Computed values

According to r2SCAN molecular dynamics, the recoil ejection of OH from the surface of aminated monoclinic HfO2(001), with 3.8 bridging NH2 and 3.8 bridging OH per nm² (individual trajectory after a 8.422 eV surface-normal kick toward the vacuum on OH as a whole, linked to the slab by 2 O–Hf bonds, its O located 1.69 Å below the uppermost atom, 1.06 nm² cell at 0 K) has a F_restoring on OH at t = 51.53 fs of 0.64 eV/Å, a F_restoring on OH at t = 63.35 fs of 0.46 eV/Å and a F_restoring on OH at t = 75.2 fs of 0.27 eV/Å.
According to RPBE, W-doped Σ3 (112)[1-10] symmetric tilt grain boundary of fcc Rh (0.71 nm² per solute atom) (remark: the same calculation in r2SCAN missed its lab check) has a segregation energy at the most stable site, relative to a substitutional site in bulk Rh (negative = favorable segregation) of 0.06 eV.
According to HISS, an O vacancy with added 2 H near the interface of amorphous Al2O3 on amorphous InGaZn4O7 (6.4 Å into the amorphous InGaZn4O7 from interface 1) (remark: one site in one model; the glass itself may hold the carrier; the passivant doesn't stay bonded at the defect; a nearby site is lower; a lower state of another sort isn't counted; includes a wider rearrangement of the stack; the same calculation in HSE06 missed its lab check) has a +4/+2 CTL referenced to the VBM of amorphous InGaZn4O7 of 2.45 eV and a +2/0 CTL referenced to the VBM of amorphous InGaZn4O7 of 3.33 eV.
At the CCSD(T)//ωB97X-D3(BJ) level, the gas-phase ion-pair formation e⁻ + PH(NHMe)2 → P(NHMe)2⁺ + H⁻ + e⁻ (remark: not checked against measurements) shows a thermochemical onset at 0 K of 8.10 eV.
At the DD-r2SCAN level, a vacancy of Ga next to a vacancy of N in wurtzite GaN [P63mc] (net spin 0 μB at charge 0 and 1 μB at charge -1) shows a mass-weighted displacement ΔQ between charge states 0 and -1 of 8.15 amu^½ Å and a peak atomic displacement for the 0/-1 charge-state pair of 0.56 Å.
At the rev-vdW-DF2 level, the band of the Ge-H stretch of GeH bonded to Ge and two Si (one mode per cell) at the reacting site after the step SnH4(g) → SnH3* + H* (at the two atoms of one dimer (bare Ge and bare Ge)) on otherwise H-covered Si(001)-2×1 (2.4 nm² cell) (remark: not checked against measurements; the product may have lower forms) shows an IIR per cell (E ⊥ surface) of 22 km/mol.
According to r2SCAN on r2SCAN+rVV10 geometries, reacted Zr(NEtMe)4 (turned into C12H34N4Zr (with H2 from the slab, on O)) on a-SiO2 with OH coverage of 4.1 nm⁻² (adsorbed at an areal density of 0.69/nm²) (remark: one small patch, and a learned potential made the glass; the surface is metastable, as it has a lower form; other products may be lower) has a vacuum-level shift upon adsorption (vs. the adsorbate-free surface) of -1.48 eV.
At the PBE0-D3(BJ)//ωB97X-D3(BJ) level, the gas-phase ion-pair formation e⁻ + GeEtCl3 → GeCl3⁻ + C2H5⁺ + e⁻ (remark: not checked against measurements) shows a thermochemical onset at 0 K of 7.55 eV.
At the r2SCAN ΔSCF on r2SCAN+rVV10 geometries level, a Ru atom (in C8H10O2Ru; bonded to 6 C, and to W of the surface) of the adsorbed product of the step Ru(dmbd)(CO)3 → Ru(dmbd)(CO)2* + CO* (dmbd = 2,3-dimethylbutadiene) on clean W(110) surface (adsorbed at an areal density of 0.88/nm²) (remark: not checked against measurements; the product may have lower forms; less sure for a transition metal in a compound) shows a core-level Ru 3d5/2 binding-energy shift (relative to Ru bonded to 7 C in gaseous Ru(dmbd)(CO)3, after adding the adsorbate-free surface's work function) of -2.54 eV, an initial-state part of the Ru 3d5/2 shift (relative to Ru bonded to 7 C in gaseous Ru(dmbd)(CO)3, after adding the adsorbate-free surface's work function) of -0.03 eV and a final-state (screening) part of the Ru 3d5/2 shift (relative to Ru bonded to 7 C in gaseous Ru(dmbd)(CO)3, after adding the adsorbate-free surface's work function) of -2.51 eV.
According to LDA, GaN (wurtzite), Sc content 41.7% of cation sites ((0001) layer biaxially strained by -2%, one Ga28Sc20N48 quasirandom cell, no configurational averaging) (remark: not checked against measurements) has a thickness-extensional coupling factor squared, k_t² of 5.5 %.
At the transition-state theory on r2SCAN+rVV10 level, the reaction P-O + H2 → P-H + H-O of one molecule with one P-O bond in PSG with a cation fraction P/(P + Si) of 1/9 (model Si32P4O74) (single site picked for low TS energy, d(P–O) = 1.58 Å, attacked P coordination 4 O, leaving O coordination 1 P + 1 Si, ∠P–O–Si = 143°) (remark: not checked against measurements; the glass is a bond-switching model; the highest of 2 saddles; the H passes by way of another atom; a higher saddle may lie on the way; no tunnelling or back reaction) shows a log10 of the pre-exponential factor in s⁻¹ at 25 °C, including the zero-point contribution of 11.8, a log₁₀ of the elementary-step rate constant in s⁻¹ once the molecule has reached the bond, at 400 °C of -4.0, a log₁₀ of the pseudo-first-order rate constant per bond in s⁻¹, in equilibrium with gas at 1 bar and 400 °C of -9.3, a log10 of the pre-exponential factor in s⁻¹ at 400 °C, including the zero-point contribution of 11.5, a log₁₀ of the elementary-step rate constant in s⁻¹ once the molecule has reached the bond, at 900 °C of 2.4 and a log₁₀ of the pseudo-first-order rate constant per bond in s⁻¹, in equilibrium with gas at 1 bar and 900 °C of -2.6.
According to r2SCAN, oxygen trapped by the aluminum vacancy in CoAl [Pm-3m, no. 221] (O with 1 Co and 4 Al neighbors, one Co having left its site to become an antisite on the Al sublattice) (remark: run without spin, though r2SCAN would give the crystal moments) has a shortest oxygen-cobalt distance of 1.90 Å, a shortest oxygen-aluminum distance of 1.92 Å and an O offset from the closest perfect-lattice Co position (a vacancy) of 1.16 Å.
According to DD-PBE0 on HSE06 geometries, Ga_Si in beta-Si3N4 (charge 0, spin 1/2, about Cs symmetry, nucleus: Ga with 4 N at 1.85 to 1.95 Å, part of the defect, 1.95 Å from the atom with the most spin) (remark: the isotropic part lacks core polarization) has a gallium-69 contact hyperfine constant of -58.0 MHz and an anisotropic part (A∥ − a_iso)/2 of the ⁶⁹Ga hyperfine interaction of -1.86 MHz.
According to LAK, NaCl-type HfC (r²SCAN geometry) has a ρλ at constant λ of 28.2 ×10⁻¹⁶ Ω m².
According to RPBE, the fcc Cu Σ13 (320)[001] symmetric tilt grain boundary containing Zr (0.69 nm² per solute atom) (remark: only its sign in r2SCAN was checked against measurements) has a Δ(2γ_int) per solute atom in the Rice-Wang model, solute at its most stable site on either fracture surface (negative = embrittling) of 1.06 eV.
At the PW6B95-D3(BJ)//ωB97X-D3(BJ) level, a silylation intermediate (PtCl2(CO)2 + SiH4 → Pt(SiH3)Cl(CO)2 + HCl, gas phase) (singlet spin state, its reacting bonds limited to the old platinum–chlorine and the new platinum–silicon) (remark: not checked against measurements) shows an enthalpy minus the summed enthalpies of the isolated reactants, all at 298 K of 46.3 kJ mol⁻¹.
At the r2SCAN level, P_Ga in 3C-GaP (net charge 0 e) shows a ⟨q_Bader⟩ over 3 Ga atoms at 4.3 Å from the defect centre of 0.78 e.
According to DD-PBE0, N on O's site in amorphous In-Ga-Zn oxide (In:Ga:Zn = 1:4:1) (at an O site originally bonded to Ga at 1.82 Å, Ga at 2.03 Å, Ga at 2.18 Å, In at 2.34 Å, Fermi level at the conduction band minimum, against ½N2 and ½O2) (remark: a learned potential made the glass; not checked against measurements, and a related check on crystals missed; one site in one model) has a defect formation energy, q = +1 of 6.77 eV and a defect formation energy, q = -1 of 2.85 eV.
At the rev-vdW-DF2//r2SCAN+rVV10 level, the reaction Hf(NMe2)* + F* + HNMe2(g) → Hf(NMe2)2* + HF(g) at a top Hf atom (originally bonded to 6 F) on HfF4(100) slab (1.52 nm² slab cell) (remark: not checked against measurements; a state may be metastable) shows a ΔE of ligand uptake of 1.00 eV.
According to HSE06//r2SCAN+rVV10, F-adsorbed monolayer MoS2 at a coverage of 5.7 F nm⁻² (1.40 nm² slab cell) (remark: a rebuilt layer, which a real surface needn't reach) has a ΔV_vac relative to the unmodified surface, referenced to the bulk-like potential in the slab interior of 0.60 eV.
According to rev-vdW-DF2, an acac adlayer on Al/Ni-terminated NiAl(110) (1.64 nm² cell, acac: acetylacetonate) (remark: the surface itself rearranges; at best metastable in rev-vdW-DF2; may be far too high, as forms that rebuild the surface were set aside) has a work function Φ at 4.9 nm⁻² of 3.52 eV and an average QTAIM (Bader) charge per adsorbate at 4.9 nm⁻² of -1.11 e.
At the HISS level, near-interfacial V_O in an amorphous Al2O3/InGaZnO4 bilayer, both layers amorphous (at a depth of 3.1 Å in amorphous Al2O3 from interface 2, 3-fold coordinated by Al) (remark: one site in one model; shallow levels aren't counted; a lower structure may be missing) shows a thermodynamically stable charge state for all Fermi levels in the gap of amorphous InGaZnO4 of 2 e.
According to r2SCAN+rVV10, trisilylamine adsorbed on hydroxylated bixbyite Y2O3(111), with 3.1 bridging OH per nm² (molecular adsorbate, areal density 0.52 nm⁻²) has a deformation energy of the surface of 0.86 eV, a molecular deformation energy on adsorption of 2.96 eV, an E_int between the deformed adsorbate and surface of -5.79 eV and a nonlocal vdW term of the adsorption energy of -0.51 eV.
At the PBE0-D3(BJ)//ωB97X-D3(BJ) level, gaseous TiCl(OEt)⁻ (doublet, anion of: chloro(ethoxo)titanium) shows a ΔE_elec (quartet − doublet) of 0.14 eV.